Calculated properties

Q: What does ωB97M-V with measured sublimation enthalpies and rev-vdW-DF2's formation energy of the solid give for the reaction 5 MoH2Cp2(g) + Si3H8(g) → Mo5Si3(s) + 10 CpH(g) + 4 H2(g) (remark: this method missed its lab check)?
A: The reaction enthalpy at 298 K is -5.76 eV.

Task: estimate the CCSD(T) with measured sublimation enthalpies result for the reaction WCl5(g) + 5/2 chd(g) → W(s) + 5/2 C6H6(g) + 5 HCl(g) (chd: 1,3-cyclohexadiene).
Answer: reaction enthalpy at 298 K -0.68 eV

Q: What does ωB97M(2) with measured sublimation enthalpies give for the reaction Ni(EtCp)2(g) + 14 HCOOH(g) → Ni(s) + 28 CO(g) + 23 H2(g) (remark: the same calculation in ωB97M-V missed its lab check)?
A: The reaction enthalpy at 298 K is 21.87 eV.

Task: estimate the CCSD(T) with measured sublimation enthalpies and rev-vdW-DF2's formation energy of the solid result for the reaction TiI4(g) + 4 SiH2Cl2(g) → TiSi2(s) + 2 SiI2(g) + 8 HCl(g).
Answer: reaction enthalpy at 298 K 8.36 eV